First-principles data

## Cu₃HfS₄ (space group Amm2)
r2SCAN meta-GGA results
bulk resistivity times mean free path along the axis where the product is largest: 28.9 ×10⁻¹⁶ Ω m²

## BaB₂C₂ (space group P4/mbm)
r2SCAN meta-GGA results
bulk resistivity times mean free path along the axis where the product is largest: 369 ×10⁻¹⁶ Ω m²

## Ni₂PdZn₈ (space group C2/m)
r2SCAN meta-GGA results
bulk resistivity times mean free path along the axis where the product is largest: 14.9 ×10⁻¹⁶ Ω m²

## MgNi2In4 (space group R-3m)
r2SCAN meta-GGA results
bulk resistivity times mean free path along the axis where the product is largest: 22.3 ×10⁻¹⁶ Ω m²